With PW6B95-D3(BJ)//ωB97X-D3(BJ), we obtain for the gas-phase reaction Ru(tmm)(CO)2 + HOSiH2OSiH2OH → RuH(OSiH2OSiH2OH)(tmm)(CO)2 (second reactant: a molecular model of a pair of neighbouring silanols; surface modeled: silica; tmm: trimethylenemethane) (remark: not checked against measurements; the pair has a much lower bound form, so the molecule may stay on the site instead; the new group bends back onto the metal, which a surface may not allow; a species has a lower, rearranged form; a species is a high-lying triplet, not what would really form) a molar reaction enthalpy ΔrH at T = 298 K of 123.4 kJ mol⁻¹.

Calculations on fluorine substituting for oxygen in amorphous indium gallium zinc oxide (In:Ga:Zn = 1:1:2) (O site originally coordinated by Ga (1.82 Å) and two Zn (1.96 and 1.97 Å)) with HSE06 hybrid DFT (remark: a learned potential made the glass; not checked against measurements; one site in one model) yield an incorporation energy of ½F2 into the O vacancy (initial charge 0, final charge +1, Fermi energy at the CBM, negative if exothermic) of -4.39 eV and an incorporation energy of ½F2 into the O vacancy (initial charge +2, final charge +1, Fermi energy at the CBM, negative if exothermic) of -4.65 eV.

Calculations on an O atom (bonded to 4 Zn; 3.09 Å from the defect) at an O vacancy (charge 0; the missing O was bonded to 2 In and 1 Zn; nearest metals Zn at 1.6 Å, In at 1.9 Å, In at 2.3 Å, Zn at 2.7 Å and Zn at 3.1 Å) in amorphous In-Zn oxide (In:Zn = 1:3) with r2SCAN meta-GGA (remark: such values missed their lab check; a learned potential made the glass; it may ionize in a larger cell) yield an electric quadrupole coupling constant C_Q of the O-17 nucleus of 1.60 MHz and an asymmetry ηQ of the quadrupole coupling tensor of 0.52.

Calculations on the SiH3-H + HO2⁻ reaction (Si–H oxidation in water) (with 3 extra water molecules treated explicitly, 1 mol L⁻¹ etchant, oxidation via a multistep mechanism) with PBE0-D3(BJ)/SMD//B3LYP-D4 (remark: this method missed its lab check) yield a ΔG‡(25 °C, largest rise from reactants or any earlier minimum) of 67.0 kJ mol⁻¹ and a per-bond log10 TST rate (rate in s⁻¹) for 1 M etchant at T = 25 °C of 1.0.

Calculations on gaseous Mg(OMe)⁻ (singlet, anion of: methoxomagnesium) with ωB97X-D3(BJ) yield a Mg–O distance of 1.862 Å.

Calculations on the isolated neutral Sr–Y diatomic system (zero of energy at infinitely separated atoms, lowest electronic state obtained) with scalar-relativistic r2SCAN (remark: not checked against measurements) yield an interaction energy at a separation of 0.7 Å of 738.7 eV, an interaction energy at a separation of 0.8 Å of 469.6 eV, an interaction energy at a separation of 0.9 Å of 308.5 eV, an interaction energy at a separation of 1 Å of 206.3 eV, an interaction energy at a separation of 1.1 Å of 139.9 eV and an interaction energy at a separation of 1.2 Å of 95.45 eV.

Calculations on a substitutional Al impurity at the P site (Al_P) in molybdenum phosphide (MoP) (P-6m2, hexagonal) with RPBE on r2SCAN geometries (remark: not checked against measurements) yield a dissolution energy of Al with elemental bulk Al and P as reference states of 1.56 eV.

With rev-vdW-DF2, we obtain for BH2OC(CF3)(CHC(CF3)(O)) adsorbed on the Rh(211) surface (remark: this method missed its lab check on binding energies) a harmonic Gibbs free energy of adsorption at 10 Pa and 200 °C of -1.60 eV, a harmonic Gibbs free energy of adsorption at 10 Pa and 300 °C of -1.30 eV and a harmonic Gibbs free energy of adsorption at 10 Pa and 400 °C of -1.00 eV.

With ωB97M-V//ωB97X-D3(BJ), we obtain for the gas-phase dissociative electron attachment e⁻ + V(O)Me → VO + CH3⁻ (remark: not checked against measurements) a 0 K thermochemical threshold energy of 2.35 eV.

Calculations on the reaction C6H6N* + H2 → aniline + H* at a full inhibitor layer of aniline (bound by aniline + OH* → C6H6N* + H2O; 2.3 per nm²) on hydroxylated monoclinic ZrO2 (-111) surface with a bridging OH density of 4.5 nm⁻² (1.33 nm² surface unit cell, gas-phase pressure of 10 Pa) with transition-state theory on HSE06-D3(BJ)//r2SCAN+rVV10 (remark: r2SCAN+rVV10 missed its lab check on layers' densities and losses; with estimated vibrations) yield a log10 of the net turnover frequency in s⁻¹ at 150 °C, neglecting competing reactions of -14.7, a log10 of the net turnover frequency in s⁻¹ at 250 °C, neglecting competing reactions of -10.4, a log10 of the net turnover frequency in s⁻¹ at 350 °C, neglecting competing reactions of -7.6 and a log10 of the net turnover frequency in s⁻¹ at 450 °C, neglecting competing reactions of -5.5.

With DFT-LDA, we obtain for perovskite CaTiO3 with 3 Zr for Ti in 8 formula units (one quasi-random cell, stress-free) (remark: not checked against measurements) an E_form from 0.625 perovskite-type CaTiO3 and 0.375 perovskite-type CaZrO3 of 78.1 meV per formula unit.

Calculations on the reaction F* + H* → HF(g) (recombinative desorption) at two bonded surface atoms (Si-F and Ge-H) on otherwise H-terminated Si(110) (calculated in a cell of 1.25 square nanometers) with transition-state theory on HSE06-D3(BJ)//r2SCAN+rVV10 (remark: r2SCAN+rVV10 missed its lab check on barriers; the products lie above the transition state) yield a decimal log of the per-second rate constant for surmounting the reaction barrier at 400 °C of -7.1, a decimal log of the per-second rate constant for surmounting the reaction barrier at 600 °C of -2.4, a decimal log of the per-second rate constant for surmounting the reaction barrier at 800 °C of 0.6 and a decimal log of the per-second rate constant for surmounting the reaction barrier at 1000 °C of 2.6.

Calculations on the C–Mg complex (C_i–Mg_Si) in 4H-silicon carbide (4H, q = 0, Si site (4 × C at 1.88–1.89 Å) + C site (4 × Si at 1.88–1.90 Å)) with r2SCAN meta-GGA (remark: such values missed their lab check) yield an initial-state C 1s core-level binding energy shift relative to the pristine crystal for an atom 1.1 Å from the defect center of 1.25 eV, an initial-state C 1s core-level binding energy shift relative to the pristine crystal for an atom 1.4 Å from the defect center of 2.02 eV, an initial-state C 1s core-level binding energy shift relative to the pristine crystal for an atom 2.3 Å from the defect center of -0.97 eV, an initial-state Si 2p core-level binding-energy shift relative to the perfect crystal (single atom 2.6 Å from the defect center, lower value of the 2 inequivalent sites at that distance) of 0.49 eV, an initial-state Si 2p core-level shift (CLS, binding-energy scale) from pristine bulk for one atom in the shell 2.6 Å from the defect center, higher in value of the shell's 2 site classes of 0.61 eV and an initial-state C 1s core-level binding-energy shift relative to the perfect crystal (single atom 2.6 Å from the defect center, lower value of the 2 inequivalent sites at that distance) of -1.11 eV.

Calculations on a surface Ir atom (bonded to H and 9 Ir; 1.2 Å below the adsorbate-free surface's top heavy atom; one of 2 alike) beside reacted GeH4 (split into GeH2 (on Ir) and 2 × H (on Ir)) on p(2×2)-O/Ir(111) (0.25 ML, fcc hollow) (θ = 0.98 nm⁻²) with PBEsol ΔSCF on r2SCAN+rVV10 geometries (remark: its lab check passed, but had no case like this; other products may be lower) yield an Ir 4f7/2 binding energy (referenced to the Fermi level, calibrated to one measured line) of 60.40 eV and an Ir 4f7/2 CLS relative to the substrate component of -0.41 eV.

With DFT (PBEsol), we obtain for tetragonal (P42/nmc) ZrO2 with Al on 6.25% of the cation sites, Ga on 6.25% of the cation sites and compensating vacancies on 3.12% of the O sites (stress-free, one quasi-random Zr28Al2Ga2O62 cell) (remark: not checked against measurements; the tetragonal cell is distorted, and is tetragonal only on average) an ε∞ (mean) of 5.31.

Calculations on SiCl4/Ni(111), clean surface (coverage 1.20 per nm², reacted: split into SiCl2 (on Ni) and 2 × Cl (on Ni), 2 Si-Cl bonds opened) with rev-vdW-DF2 (remark: the same calculation in r2SCAN+rVV10 missed its lab check; other products may be lower) yield an energy change on reactive adsorption of the gas-phase molecule (negative if exothermic) of -2.53 eV.